Simulation summary

Formula  Method  Remark  Bond dissociation enthalpy at 298 K [kJ/mol]  Reaction entropy at 298 K and 1 bar [J/(mol K)]
the gas-phase reaction W(OH)6 → W(OH)5 + OH  PBE0-D3(BJ)  not checked against measurements  313.5  171